Computed values

Task: estimate the PET-OMAD-S (machine-learned potential) result for a sheet of HfSeTe (+2.4% biaxial strain in its plane) (remark: without LO-TO splitting).
Answer: maximum zone-center phonon frequency (no LO-TO splitting) 198 cm-1

Task: estimate the PBEsol result for Zr2PbBaO6 (P4/mmm).
Answer: C33 326.8 GPa, C44 70.08 GPa, Poisson's ratio (Hill) 0.277, longitudinal wave velocity of the polycrystalline aggregate 6.284 km/s, transverse wave speed c_T in a polycrystalline solid 3.492 km/s and θ_D from elastic constants 475.6 K